Within r²SCAN+rVV10, a surface Ir atom (bonded to 12 Ir; 2.2 Å below the surface's top heavy atom; one of 16 alike) of clean Ir(111) is found to have a lower end of the Ir–Ir bond-length range of 2.68 Å and an upper end of the Ir–Ir bond-length range of 2.71 Å.